Calculated properties

With r2SCAN+U, we obtain for Cs2MoF7 in No. 15 a Mo magnetic moment of 0.56 Bohr magnetons.
Calculations on La6Ru2IrAu in R3 with r2SCAN yield an interband ε_2 at 3 eV of 13 and an interband ε_2 at 5 eV of 6.6.